DFT results

ordered Ge0.75Si0.25 in Pmma, (010) in-plane biaxial strain of +3%; DFT (PBEsol); lowest zone-center optical phonon frequency (negative if imaginary) 65.74 cm⁻¹